DFT results

crystal; space group; functional; result
La6InGe2; Immm; r²SCAN; volume 32.0 Å³ per atom
RbMgInCl6; P312; r2SCAN+rVV10; "energy above hull 12 meV/atom; cohesive energy 3.39 eV/atom; density 2.74 g/cm³"
ZrMoB2; Amm2; r²SCAN; "elastic constant (C11) 509 GPa; elastic constant (C12) 138 GPa; elastic constant (C13) 124 GPa; elastic constant (C22) 454 GPa; elastic constant (C23) 151 GPa; elastic constant (C33) 381 GPa"
C6H13NO4; P2/c; r2SCAN+rVV10; "field gradient Vzz (N) 0.116 ×10²¹ V/m²; field gradient's asymmetry (N) 0.87; quadrupole coupling size (N) 0.057 MHz; highest NQR line (N) 0.055 MHz"
Rb2U2HfSe6; C2/m; r2SCAN+rVV10; "mean Bader charge (Rb) 0.81 e; mean Bader charge (U) 1.84 e; mean Bader charge (Hf) 2.07 e; mean Bader charge (Se) -1.23 e"
Sc4AgZnAl2; R-3m; r²SCAN; states at the Fermi level 0.66 per eV per atom
Zr2Rh2Ga3; C2/m; r²SCAN; "electrons per atom (filled shells, Zr 4d) 2.9; band centre from the Fermi level (filled shells, Zr 4d) -2.31 eV; electrons per atom (filled shells, Rh 4d) 8.3; band centre from the Fermi level (filled shells, Rh 4d) -3.03 eV; electrons per atom (filled shells, Ga 4s) 1.1; band centre from the Fermi level (filled shells, Ga 4s) -7.27 eV"
Rb3LiU2Se6; C2/m; r2SCAN+rVV10; "nearest neighbours (U–Se) 2.84 Å; nearest neighbours (Li–Se) 2.94 Å; nearest neighbours (Rb–Se) 3.37 Å"
LaY2Ga; P4/mmm; r²SCAN; formation energy -0.34 eV per atom
TaNb2Au; Cmmm; r²SCAN; "states at the Fermi level per eV per atom of its element (Ta 5d) 0.67; states at the Fermi level per eV per atom of its element (Nb 4d) 0.67; states at the Fermi level per eV per atom of its element (Au 5d) 0.13"
Ca3Ge2N2; P21/m; r²SCAN; "mean Bader basin volume (Ca) 13.8 Å³; mean Bader basin volume (Ge) 27.8 Å³; mean Bader basin volume (N) 18.0 Å³"
CaAu3Ga4; P4/mmm; r²SCAN; "absorption of a small sphere in water (400 to 700 nm) 17 μm²/μm³; absorption of a small sphere in water (700 to 1350 nm) 3.3 μm²/μm³"
Ti2CuN; Cmcm; r²SCAN; formation energy -1.09 eV per atom
Ni2SnTe2; P63/mmc; r2SCAN+rVV10; "absorption of a small sphere in water (400 to 700 nm) 17 μm²/μm³; absorption of a small sphere in water (700 to 1350 nm) 6.0 μm²/μm³"
K5AuO2I2; Pbam; HSE06; "calculated least direct gap 3.45 eV; calculated band gap with spin-orbit coupling 3.36 eV; calculated least direct gap with spin-orbit coupling 3.39 eV"
Ag3GeCl2F6; C2/m; r²SCAN; "plasma frequency 1.12 eV; rms Fermi velocity 1.63 ×10⁵ m/s; resistivity times mean free path 67.8 ×10⁻¹⁶ Ω m²; lowest plasma frequency 0.70 eV; highest plasma frequency 1.53 eV; resistivity times mean free path along best axis 39.5 ×10⁻¹⁶ Ω m²"